| crystal | symmetry | system | theory | remark | result |
|---|---|---|---|---|---|
| Tm2Ni2Al | Immm | - | r2SCAN | without LO-TO splitting | highest optical phonon frequency at Γ 315 1/cm |
| lanthanum tantalum nitride La$_{3}$Ta$_{2}$N$_{6}$ | I4/mmm | - | r2SCAN | - | ħω_p 2.8 eV; rms electron speed at E$_{F}$ 0.64 ×10⁶ m/s; DOS at E$_{F}$ summed over both spin channels 0.11 per eV per atom; Eliashberg coupling constant λ 0.38; transport e-ph coupling strength (λ$_{tr}$) 0.37; phonon energy at 50% of the integrated transport EPC strength λ$_{tr}$ 29 meV |
| barium calcium tungsten nitride Ba$_{2}$CaWN$_{4}$ | Fddd | - | r2SCAN | - | rms displacement of W along the a axis at 298 K 0.069 angstrom; square root of the b-axis mean-square displacement of W at 298 K 0.062 angstrom; rms vibrational amplitude of tungsten in the c direction at 298 K 0.081 angstrom; rms displacement of N along the a axis at 298 K 0.121 angstrom; square root of the b-axis mean-square displacement of N at 298 K 0.121 angstrom; rms vibrational amplitude of nitrogen in the c direction at 298 K 0.128 angstrom |
| tetragonal Cu$_{2}$S | - | hole transport | r2SCAN with spin–orbit coupling | The undoped crystal's own electrons and holes change the coefficient by 10 μV/K or more up to 10¹⁹ per cm³ at 900 K, and the second set's often at heavier doping and lower temperature too. Those values, of which some even have their sign reversed, hang on the gap, and on giving electrons and holes the same relaxation time. r2SCAN usually makes a gap too narrow. HSE06 gives these bands a gap of 1.73 eV | Seebeck coefficient α for a doping density of 1e+18/cm³ at 600 K 782 μV/K; Seebeck coefficient α for a doping density of 1e+19/cm³ at 600 K 589 μV/K; Seebeck coefficient α for a doping density of 1e+20/cm³ at 600 K 392 μV/K; Seebeck coefficient α for a doping density of 1e+21/cm³ at 600 K 202 μV/K |
| ordered In$_{0.5}$Al$_{0.5}$O | R$\bar{3}$m | hole transport | HSE06 with spin–orbit coupling | - | Seebeck coefficient α for a doping density of 1e+18/cm³ at 300 K 377 μV/K; Seebeck coefficient α for a doping density of 1e+19/cm³ at 300 K 180 μV/K; Seebeck coefficient α for a doping density of 1e+20/cm³ at 300 K 32 μV/K |
| CsLa2CuSe4 | Cmcm | - | r2SCAN+rVV10 | - | formation energy from the elements -1.83 eV atom⁻¹ |
| pyrite-type RuS2 | Pa-3 | electrons | r2SCAN with spin–orbit coupling | The undoped crystal's own electrons and holes change the coefficient by 10 μV/K or more up to 10¹⁸ per cm³ at 900 K, and the second set's often at heavier doping and lower temperature too. Those values hang on the gap, and on giving electrons and holes the same relaxation time. r2SCAN usually makes a gap too narrow. HSE06 gives these bands a gap of 1.72 eV | Seebeck coefficient α for a doping density of 1e+18/cm³ at 900 K -389 μV/K; Seebeck coefficient α for a doping density of 1e+19/cm³ at 900 K -312 μV/K; Seebeck coefficient α for a doping density of 1e+20/cm³ at 900 K -139 μV/K |
| Ga$_{3}$BN$_{4}$ | Cm | - | r2SCAN | signs depend on the cell's orientation | nonlinear optical coefficient d$_{31}$ -2.50 pm/V; nonlinear optical coefficient d$_{33}$ -2.34 pm/V; nonlinear optical coefficient d$_{13}$ 1.58 pm/V; nonlinear optical coefficient d$_{32}$ 1.40 pm/V; nonlinear optical coefficient d$_{11}$ -0.98 pm/V; nonlinear optical coefficient d$_{12}$ 0.58 pm/V |
| MgHg2Te3 | Cmc21 | - | r2SCAN+rVV10 and r2SCAN | - | maximum longitudinal piezoelectric modulus e 0.12 C m⁻²; maximum longitudinal piezoelectric strain coefficient 4.4 pC/N; maximum shear piezoelectric response d$_{shear}$ 10.5 pC/N; unsigned hydrostatic piezo coefficient d$_{h}$ 1.4 pC/N; largest longitudinal piezoelectric voltage constant 35.1 mV m/N; maximum thickness-mode electromechanical coupling coefficient k_t² 0.2 % |
| cesium lithium niobium sulfide Cs$_{2}$LiNbS$_{4}$ | P$\bar{1}$ | hole transport | r2SCAN with spin–orbit coupling | - | Seebeck coefficient α for a doping density of 1e+18/cm³ at 900 K 793 μV/K; Seebeck coefficient α for a doping density of 1e+19/cm³ at 900 K 595 μV/K; Seebeck coefficient α for a doping density of 1e+20/cm³ at 900 K 396 μV/K; Seebeck coefficient α for a doping density of 1e+21/cm³ at 900 K 200 μV/K |
| Sr2Cu2ZrS5 | C2/m | - | r2SCAN with spin–orbit coupling | The undoped crystal's own electrons and holes change the coefficient by 10 μV/K or more up to 10¹⁸ per cm³ at 300 K, up to 10¹⁹ at 600 K and up to 10²⁰ at 900 K, and the second set's often at heavier doping and lower temperature too. Those values, of which some even have their sign reversed, hang on the gap, and on giving electrons and holes the same relaxation time. r2SCAN usually makes a gap too narrow. HSE06 gives these bands a gap of 0.91 eV | undoped electrical conductivity normalised by relaxation time τ (third principal axis, 300 K) 0.0018 ×10¹⁸ per Ω m s; undoped electrical conductivity normalised by relaxation time τ (third principal axis, 600 K) 0.081 ×10¹⁸ per Ω m s; undoped electrical conductivity normalised by relaxation time τ (third principal axis, 900 K) 0.34 ×10¹⁸ per Ω m s |
| Sr2O(CN2) | R-3m | - | r2SCAN | - | average vibrational frequency of the strontium atoms 135 1/cm; average vibrational frequency of the carbon atoms 852 1/cm; average vibrational frequency of the oxygen atoms 274 1/cm; average vibrational frequency of the nitrogen atoms 559 1/cm |